First-principles data

crystal	system	theory	remark	forward barrier Ea,fwd, referenced to the adsorbed reactant [eV]	energy of the activated complex relative to the reactant in the gas phase [eV]	ETS(covered) − ETS(clean), both relative to the gas phase [eV]
the reaction Ir(C2H4)2(acac)* → Ir(CH3C(O)CC(CH3)O)(C2H4)2* + H* on Ir(111) precovered with 5.6 NH per nm²	1.61 nm² cell, acac: acetylacetonate	rev-vdW-DF2	this method missed its lab check on clean surfaces' barriers; the layer has a lower arrangement that the search missed; the layer rearranges into a higher form than its reference, and a lower one may exist; the search may have missed a lower arrangement of the layer	1.23	-0.12	1.69